DFT results

DFT-HSE06 predicts that S on C's site in 4H-SiC (P63mc) (4H polytype, charge +1, spin 1/2, on the hexagonal site of C, about Cs symmetry, nucleus: S with 4 Si at 2.18 to 2.31 Å, part of the defect, 2.31 Å from the atom with the most spin) (remark: the isotropic part lacks core polarization) has a principal ³³S hyperfine value (smallest in size) of 50.5 MHz, a principal ³³S hyperfine value (middle in size) of 51.1 MHz and a principal ³³S hyperfine value (largest in size) of 55.1 MHz.
DFT-HSE06 predicts that a fluorine–sulfur defect pair (F_O–S_O) in monoclinic HfO₂ (P2₁/c) (charge 0, spin 1/2, on the O site with 3 Hf at a mean 2.08 Å and the O site with 3 Hf at a mean 2.08 Å, about C1 symmetry, nucleus: S with 4 Hf at 2.40 to 3.03 Å, 1 F at 2.63 Å and 2 O at 2.73 to 2.75 Å, part of the defect, 2.4 Å from the atom with the most spin) (remark: this charge is never the stable one; the isotropic part lacks core polarization) has a principal ³³S hyperfine value (smallest in size) of -3.25 MHz, a principal ³³S hyperfine value (middle in size) of -4.13 MHz and a principal ³³S hyperfine value (largest in size) of -4.88 MHz.